First-principles data

Within DFT (PBEsol), Ru substituting for Si at the Σ5 (310)[001] symmetric tilt grain boundary in fluorite CoSi2 (1.12 solute atoms per nm²) (remark: not checked against measurements; a lower structure may exist) is found to have a most-stable-site segregation energy, bulk CoSi2 same-site reference, negative when bound of -1.19 eV.